DFT results

Formula & Space group & Theory & Result \\
\hline
B20 CrGe & P213 & v2-sregTM & mean density of states in a window of roughly ±0.2 eV centred on EF 0.841 states/eV per atom; near-EF spin polarization 42.26 %; maximum local spin moment 1.140 μB \\
B7As3Bi4 & R3m, No. 160 & PET-OMAD-S (machine-learned potential) & bulk modulus K 97 GPa \\